Calculated properties

GFN1-xTB (tight binding) predicts that Ge3SiC2 (P3m1) (remark: without LO-TO splitting) has a maximum zone-center phonon frequency (no LO-TO splitting) of 689 cm-1.
DFT-r2SCAN gives tetragonal K2IBr (P4/mmm) (remark: without LO-TO splitting) a maximum zone-center phonon frequency (no LO-TO splitting) of 139 cm-1.